Simulation summary

| compound | case | functional | remark | result |
|---|---|---|---|---|
| lone F atom on a substrate-free monolayer of hexagonal BN with one vacant N site | the relaxed defect's two sides differ, and one is called the upper, where it lands from above | r2SCAN+rVV10 | - | guest harmonic frequency ω (highest mode, sheet held rigid) 706 cm-1; harmonic wavenumber ν̃ of the 2nd highest guest mode (rigid membrane) 277 cm-1; 3rd largest harmonic wavenumber from the guest-only partial Hessian (sheet fixed) 192 cm-1 |
| one N2 molecule on free-standing pristine graphene | at the transition state for passing through | r2SCAN+rVV10 | bonds of the sheet break open; the gas bonds to the opening on its way, and may stay there | guest harmonic frequency ω (highest mode, sheet held rigid) 1491 cm-1; harmonic wavenumber ν̃ of the 2nd highest guest mode (rigid membrane) 1313 cm-1; 3rd largest harmonic wavenumber from the guest-only partial Hessian (sheet fixed) 1234 cm-1; 4th highest normal-mode frequency of the guest in the harmonic, frozen-sheet approximation 896 cm-1; 5th highest normal-mode frequency of the guest in the harmonic, frozen-sheet approximation 546 cm-1; real wavenumber along the path with the sheet held still 234 cm-1 |
| one N atom on free-standing monolayer h-BN with a four-atom hole (one N and its three neighbours) whose 6 rim atoms are replaced by O | at the transition state for passing through | r2SCAN+rVV10 | changing places with one of the sheet's atoms may be far easier | guest harmonic frequency ω (highest mode, sheet held rigid) 280 cm-1; harmonic wavenumber ν̃ of the 2nd highest guest mode (rigid membrane) 275 cm-1; 3rd highest normal-mode wavenumber of the guest with the substrate frozen, imaginary modes negative -146 cm-1 |
| one Si atom on free-standing monolayer 1H-MoS2 with two S vacancies, one in each face and as close as they can be | at the transition state for passing through | r2SCAN+rVV10 | bonds of the sheet break open; within the noise | 3rd highest normal-mode wavenumber of the guest with the substrate frozen, imaginary modes negative -67 cm-1 |
| one Br atom on free-standing monolayer h-BN with a four-atom hole (one N and its three neighbours) whose 6 rim atoms each carry one H | where it lands | r2SCAN+rVV10 | within the noise | guest harmonic frequency ω (highest mode, sheet held rigid) 90 cm-1; harmonic wavenumber ν̃ of the 2nd highest guest mode (rigid membrane) 44 cm-1; 3rd largest harmonic wavenumber from the guest-only partial Hessian (sheet fixed) 23 cm-1 |
| one Br atom on free-standing graphene with a single C vacancy whose 3 rim atoms are replaced by N | where it lands | r2SCAN+rVV10 | - | guest harmonic frequency ω (highest mode, sheet held rigid) 130 cm-1 |